Computed values

| Compound | Symmetry | System | Theory | Remark | Result |
|---|---|---|---|---|---|
| migration of the F atom deeper into ScSi at its Sc-terminated (010) surface | - | b > a > c, F adlayer at 5.2 atoms nm⁻², 3 per cell, its weakest-bound atom from the most stable surface site to the most stable site no deeper than 2.15 Å, other adatoms left on the surface | r2SCAN+rVV10 + harmonic transition-state theory on rescaled rev-vdW-DF2 geometries and vibrations | not checked against measurements; a lower route may have been missed; the saddle leads to a state with another adatom moved | log10 of the rate constant in s⁻¹ (200 °C) -21.3; log10 of the rate constant in s⁻¹ (300 °C) -15.5; log10 of the rate constant in s⁻¹ (400 °C) -11.5 |
| elementary step CH3OH* ⟶ CH3O* + H* on a Ru(0001) surface precovered with 4-isopropyltoluene at 0.6 nm⁻² | - | 1.59 nm² cell, cymene: p-cymene | harmonic transition-state theory on r2SCAN+rVV10//rev-vdW-DF2 | the same calculation in rev-vdW-DF2 missed its lab check on clean surfaces' barriers | log10 of the forward rate constant in s⁻¹ (200 °C) 7.4; log10 of the forward rate constant in s⁻¹ (300 °C) 8.4; log10 of the forward rate constant in s⁻¹ (400 °C) 9.1; log10 of the backward rate constant in s⁻¹ (300 °C, per site at unit coverages) 1.7 |
| OH⁻-mediated Si-Si bond rupture of SiH2(NH2)-SiH3 in aqueous solution, a cluster model of SRN (silicon-rich nitride) | - | 3 additional explicit H₂O, etchant at 1 mol L⁻¹, associative reaction path | r2SCAN-D4/SMD//B3LYP-D4 | this method missed its lab check | Gibbs energy of the product complex relative to the separated reactants (25 °C) -92.8 kJ/mol |
| oxygen vacancy near the a-SiO2/a-InGaZnO4 interface (model 2) | - | 5.7 Å into the a-SiO2 from interface 2 | r2SCAN | one site in one model; one charge is only metastable; includes a wider rearrangement of the stack; the same calculation in HSE06 missed its lab check | transition level above valence band of amorphous InGaZnO4 (+2/+1) 3.47 eV; transition level above valence band of amorphous InGaZnO4 (+2/0) 2.58 eV |
| cubic La2O3 | - | Ta at an interstitial site (Ta_{i}) | DD-RSH-CAM | a lower state may be missing; spin-orbit coupling matters here, and is left out; less sure for a partly filled d or f shell; r2SCAN misplaces the host's 4f levels; a charge may not be stable; the host's gap may be too wide; this method missed its lab check | transition level above valence band (+1/0) 5.44 eV; transition level below conduction band (+1/0) 0.78 eV; transition level above valence band (0/-1) 5.48 eV; transition level below conduction band (0/-1) 0.73 eV |
| ZrC | No. 225 | lithium impurity atoms dissolved, chemical potentials bounded by the elemental phases or spontaneous vacancy formation, competing compounds not considered | PBEsol on r2SCAN geometries | not checked against measurements | equilibrium activation energy of diffusion as an interstitial, from its most stable site (Zr-rich) 1.46 eV; equilibrium activation energy of diffusion as an interstitial, from its most stable site (C-rich) 1.46 eV |
| WO2Cl(a) → WO2(a) + Cl(a) on Si-terminated t-WSi2(112) predosed to a coverage of 12.9 O atoms/nm² | - | supercell area of 1.24 nm² | harmonic transition-state theory on r2SCAN+rVV10//rev-vdW-DF2 | the same calculation in rev-vdW-DF2 missed its lab check on clean surfaces' barriers; the surface itself rearranges; the layer rearranges into a higher form than its reference, and a lower one may exist; the saddle has no imaginary mode on a rigid slab; may include a further rebuilding of the surface | log10 of the forward rate constant in s⁻¹ (200 °C) 8.9; log10 of the forward rate constant in s⁻¹ (300 °C) 9.5; log10 of the forward rate constant in s⁻¹ (400 °C) 9.9; log10 of the backward rate constant in s⁻¹ (300 °C, per site at unit coverages) 9.9 |
| reaction H2* → 2 H* on Rh(211) precovered with 2.2 MeCp per nm² | - | supercell area of 1.78 nm² | rev-vdW-DF2 | this method missed its lab check on clean surfaces' barriers; an adsorbed state may be short-lived; it may split as it lands; no saddle, as the path falls straight to the products | energy of the proposed path's top above the adsorbed reactant 0.06 eV |
| Ge dangling bond back-bonded to three Ge atoms near the GeO2/Ge(001) interface | - | 1.5 Å into the Ge from interface 2, total charge 0, reaction: Ge-H + H2O → Ge-OH + H2 | HSE06 + transition-state theory with a kT/h prefactor | one path at one site in one model; the products have a lower arrangement; not checked against measurements | log10 of the zero-point-corrected reverse rate per second (at 125 °C) -5.8; log10 of the zero-point-corrected reverse rate per second (at 400 °C) 2.1 |
| CuAu-I ordered InGaAs2 | No. 115 | Rh substituting for Ga (RhGa), net magnetization 1 μB (q = +1), 2 μB (q = 0) | HSE06 | the spin is unsure; such values missed their lab check | relaxation energy (charge +1, from the geometry of charge 0) 0.13 eV; Huang Rhys factor (charge +1, from the geometry of charge 0) 11; effective phonon energy (charge +1, along the +1/0 configuration coordinate) 11 meV; relaxation energy (charge 0, from the geometry of charge +1) 0.15 eV; Huang Rhys factor (charge 0, from the geometry of charge +1) 11; effective phonon energy (charge 0, along the +1/0 configuration coordinate) 12 meV |
| baddeleyite-type HfO2 | - | pair made of N substituting for O and N substituting for O (NO–NO), lowest-energy structure taken separately for each charge | r2SCAN | the spin is unsure; the supercell may bias an open shell's anisotropy; not checked against measurements | lowest principal value of the elastic dipole (positive if it expands the crystal) (charge +2, Fermi level at the valence band top) 1.6 eV; middle principal value of the elastic dipole (positive if it expands the crystal) (charge +2, Fermi level at the valence band top) 5.8 eV; highest principal value of the elastic dipole (positive if it expands the crystal) (charge +2, Fermi level at the valence band top) 11.3 eV |
| reaction CuCl* → Cu* + Cl* on Al-terminated θ-CuAl2(001) precovered with 6.2 C2H5 per nm² | - | supercell area of 1.46 nm² | rev-vdW-DF2 | this method missed its lab check on clean surfaces' barriers; the surface itself rearranges; the layer rearranges into a lower form than its reference; an adsorbed atom has sunk below the surface; the layer has a lower arrangement that the search missed | reverse activation barrier from the separately adsorbed products 1.23 eV |